DFT results

amorphous boron silicon germanium oxide (B0.44Si0.39Ge0.17O1.78)
functional: r²SCAN+rVV10
remark: a learned potential made the glass; the cells have voids
electronic dielectric constant: 2.16
static dielectric constant: 3.69

amorphous Al-Si-Ti-O (cation ratio Al:Si:Ti = 79:16:5)
functional: r²SCAN
remark: a learned potential made the glass
static dielectric constant: 8.594

amorphous HfO2, O vacancy
functional: HSE
remark: this method missed its lab check; a learned potential made the glass; only 3 of 12 sites gave a value
standard deviation over sites of the vertical level above valence band (charge +2 to +1): 0.12 eV

amorphous AlN, titanium incorporated on the aluminum site
functional: HSE
remark: this method missed its lab check in oxides; a learned potential made the glass
standard deviation over sites of the vertical level above valence band (charge +1 to 0): 0.32 eV
standard deviation over sites of the vertical level above valence band (charge 0 to +1): 0.41 eV

amorphous aluminum hafnium oxide (Al0.51Hf0.49O1.745)
functional: r²SCAN+rVV10
remark: a learned potential made the glass; this method failed its lab check; its conductivities tend to be low
Allen-Feldman thermal conductivity at 300 K: 0.889 W/(m K)
thermal diffusivity at 300 K: 0.352 mm²/s

amorphous zirconium lutetium lanthanum hafnium oxide (Zr0.64Lu0.18La0.13Hf0.05O1.845)
functional: r²SCAN
remark: a learned potential made the glass
static dielectric constant: 21.617

amorphous La58Si42 oxide
functional: r²SCAN+rVV10
remark: a learned potential made the glass
Cahill-Pohl minimum thermal conductivity at 300 K: 0.79 W/(m K)
Cahill-Pohl minimum thermal conductivity at high temperature: 0.87 W/(m K)
longitudinal speed of sound: 4.66 km/s
transverse speed of sound: 2.33 km/s

amorphous Se-Ge-Sb (24 at.% Ge and 8 at.% Sb, balance Se)
functional: a learned potential
density: 4.176 g/cm³
number density: 31.095 atoms/nm³

amorphous La-Zr-O (cation ratio La:Zr = 95:5)
functional: r²SCAN
remark: a learned potential made the glass
static dielectric constant: 25.852

amorphous Al39Zn34Sn27 oxide
functional: r²SCAN with HSE06's shift
remark: a learned potential made the glass
calculated Tauc gap: 3.090 eV
refractive index at 633 nm: 1.900

amorphous Al2O3, platinum in an interstitial position, mean over sites
functional: HSE
remark: this method failed its lab check; a learned potential made the glass
effective correlation energy U (charge +2): 2.04 eV
effective correlation energy U (charge +1): -0.06 eV
effective correlation energy U (charge 0): 2.59 eV

amorphous tin indium hafnium zinc oxide (Sn0.51In0.23Hf0.17Zn0.09O1.795)
functional: r²SCAN+rVV10
remark: a learned potential made the glass; this method failed its lab check; its conductivities tend to be low
Allen-Feldman thermal conductivity at 300 K: 0.801 W/(m K)
thermal diffusivity at 300 K: 0.324 mm²/s